Calculated properties

gaseous tris(dimethylamino)arsine (As(NMe2)3), As atom (bonded to 3 N), free molecule
functional: PBEsol ΔSCF on r2SCAN+rVV10 geometries
remark: its lab check passed, but lacked some of these elements; its calibration, in a metal, may not carry over
core-level As 3d5/2 binding energy (from the vacuum level, calibrated to one measured line): 48.01 eV

pristine C54 TiSi<sub>2</sub>(001), As atom (bonded to 3 H, and to Ti of the surface) of intact adsorbed AsH3, adsorbed at an areal density of 0.64/nm²
functional: PBEsol ΔSCF on r2SCAN+rVV10 geometries
remark: its lab check passed, but had no case like this; the thin slab distorts; the surface is metastable, as it has a lower form; its calibration, in a metal, may not carry over; at best metastable, as a reacted form is lower
core-level As 3d5/2 binding energy (from the Fermi level, calibrated to one measured line): 42.88 eV